With r2SCAN+rVV10, we obtain for RbCu₄Br₇ (Pmn2₁, #31) a formation energy of -0.67 eV/atom.
With r²SCAN, we obtain for Y₂Ir₂Sn (C2/c, #15) an interband ε2 (0.5 eV) of 72, an interband ε2 (0.75 eV) of 38, an interband ε2 (1 eV) of 27, an interband ε2 (1.25 eV) of 22, an interband ε2 (1.5 eV) of 20 and an interband ε2 (2 eV) of 17.
Calculations on cubic potassium hexachlorotellurate(IV) with r²SCAN yield a r2SCAN gap without the coupling of 2.61 eV.
Calculations on HfMn2 (R-3m) with r²SCAN yield a plasma frequency of 3.40 eV, a rms Fermi velocity of 3.31 ×10⁵ m/s, a resistivity times mean free path of 15.4 ×10⁻¹⁶ Ω m², a lowest plasma frequency of 3.21 eV, a highest plasma frequency of 3.75 eV and a resistivity times mean free path along best axis of 12.8 ×10⁻¹⁶ Ω m².